The V_O–V_La pair in hexagonal La2O3 (charge -2, spin 1/2, on the O site with 4 La at a mean 2.39 Å, about Cs symmetry, nucleus: La with 7 O at 2.35 to 2.71 Å, 3.95 Å from the atom with the most spin, mean of 2 alike) was studied in HSE06 (remark: the isotropic part lacks core polarization), where its ¹³⁹La isotropic hyperfine coupling constant equals 12.3 MHz and its axial component T of the ¹³⁹La A-tensor (A∥ = a_iso + 2T) equals 0.33 MHz.